First-principles data

| formula | space group | system | theory | remark | result | experimental value |
|---|---|---|---|---|---|---|
| Al3GaPNAs2 | Amm2 | - | vdW-DF-cx | - | average volume per atom 19.4 Å³ per atom | - |
| Rb2NaTcO4 | I-4 | - | GGA-PBEsol | - | heat of formation -1.57 eV atom⁻¹ | - |
| Hf3W2 | R-3m | - | HSE | - | average DOS within approximately ±0.2 eV of the Fermi level 0.444 states/eV per atom; Voigt–Reuss–Hill shear modulus 86.64 GPa; VRH-averaged elastic modulus E 220.3 GPa; elastic stiffness constant C11 293.5 GPa; elastic stiffness constant C12 120.9 GPa; elastic stiffness constant C13 75.74 GPa | - |
| MgCd4S5 | I-4m2 | - | DFT-LDA | - | average volume per atom 23.5 Å³ per atom | - |
| MoRh6Al | P4/mmm | - | GGA-PBEsol | without LO-TO splitting | top zone-centre optical mode 275 cm⁻¹ | - |
| HfPd3 | Pm-3m | - | MS-PBEl | - | average DOS within approximately ±0.4 eV of the Fermi level 0.302 states/eV per atom | - |
| Cd4Hg2STe5 | P3m1 | +1% (0001) biaxial strain | GGA-PBEsol | - | average volume per atom 33.0 Å³ per atom | - |
| Sn2Pb2SeTe3 | R3m | - | HSE | doubtful | m_h* (harmonic average over directions) 0.080 m_0 | - |
| SrPd2In | R-3m | - | r²SCAN+SOC | - | heat of formation -0.69 eV atom⁻¹ | - |
| Na2AgCuSe2 | P-6m2 | - | HSE | - | conduction-band effective mass 0.10 m_0 | - |
| InAl2N3 | Imm2 | +3.6% biaxial strain in the (001) plane | r²SCAN | - | lowest optical-branch frequency at the BZ center (negative for an imaginary mode) 182.0 cm⁻¹; κ_l,avg (300 K) 67.43 W m⁻¹ K⁻¹; lattice thermal conductivity (κ_xx + κ_yy + κ_zz)/3 at 300 K with one isotope per element 67.71 W m⁻¹ K⁻¹ | - |
| CV2 | P-3m1 | - | DFT-LDA | without LO-TO splitting | top zone-centre optical mode 712 cm⁻¹ | - |
| AgCuAl4 | P4/mmm | - | GGA-PBEsol | - | lowest optical-branch frequency at the BZ center (negative for an imaginary mode) 128.2 cm⁻¹ | - |
| HfCoCuSi2 | I-4m2 | on the lattice of HfRhCuSi2 | MACE-MPA-0 (machine-learned potential) | - | lowest optical-branch frequency at the BZ center (negative for an imaginary mode) 82.36 cm⁻¹ | - |
| TiIrRhIn | I-4m2 | - | GGA-PBEsol | - | elastic stiffness constant C13 177.3 GPa; elastic stiffness constant C33 314.2 GPa; elastic stiffness constant C44 106.8 GPa; polycrystalline Poisson's ratio ν (Hill average) 0.316; polycrystalline longitudinal elastic wave velocity v_l 5.218 km/s; transverse elastic wave velocity in the polycrystal 2.708 km/s | - |
| Rb2TeO2F4 | I4/m | uniaxially strained by -0.8% along [001] | MS-PBEl | - | E_strained − E_unstrained 0.153 meV atom⁻¹; applied uniaxial stress (σ > 0 for tension) -0.127 GPa | - |
| SnSi3 | P3m1 | 1 GPa | HSE | - | calculated direct band gap 0.717 eV | - |
| HfAl2 | Cmmm | - | SevenNet-l3i5 (machine-learned potential) | - | heat of formation -0.44 eV atom⁻¹ | - |
| B3N2P | Imm2 | +2.4% (100) biaxial strain | AM05 | - | average volume per atom 7.9 Å³ per atom | - |
| MgZnSi2Sb3P | P1 | +1.6% [001] uniaxial strain, lateral dimensions fixed | DD-r²SCANH | - | calculated electronic band gap 1.26 eV | - |
| NbTiMo2Si4 | Pm | - | LDA+SOC | - | average DOS within approximately ±0.2 eV of the Fermi level 0.582 states/eV per atom | - |
| Rb2K3NaO2Te | Pmm2 | - | SevenNet-0 (machine-learned potential) | without LO-TO splitting | top zone-centre optical mode 355 cm⁻¹ | - |
| Cs2TlInBr4 | P2/m | - | GGA-PBEsol | - | heat of formation -1.33 eV atom⁻¹ | - |
| SnTe | Pnma | at 4 GPa | HSE | - | calculated electronic band gap 0.00 eV | SnTe (rock salt) at ambient pressure: band gap = 0.18 eV (300 K, direct) |